First-principles data

crystal & symmetry & method & result \\
\hline
zinc silicate-III & Pnma & r2SCAN & field gradient Vzz (Zn) 2.48 ×10²¹ V/m²; field gradient's asymmetry (Zn) 0.65; quadrupole coupling size (Zn) 7.32 MHz; highest NQR line (Zn) 2.05 MHz; field gradient Vzz (Si) -0.47 ×10²¹ V/m²; field gradient's asymmetry (Si) 0.89 \\
Cu$_{3}$TeS$_{4}$ & Pmn2$_{1}$ & r2SCAN & field gradient Vzz (Te) -8.86 ×10²¹ V/m²; field gradient's asymmetry (Te) 0.43 \\
Zr$_{4}$CoAl & I422 & r2SCAN & field gradient Vzz (Zr) -8.09 ×10²¹ V/m²; field gradient's asymmetry (Zr) 0.82; quadrupole coupling size (Zr) 34.4 MHz; highest NQR line (Zr) 9.38 MHz; field gradient Vzz (Co) -0.29 ×10²¹ V/m²; field gradient's asymmetry (Co) 0.00 \\
HfZrFeGe$_{2}$ & C2/m & r2SCAN & field gradient Vzz (Hf) -5.56 ×10²¹ V/m²; field gradient's asymmetry (Hf) 0.39; quadrupole coupling size (Hf) 453 MHz; highest NQR line (Hf) 95.6 MHz; field gradient Vzz (Zr) 3.64 ×10²¹ V/m²; field gradient's asymmetry (Zr) 0.66 \\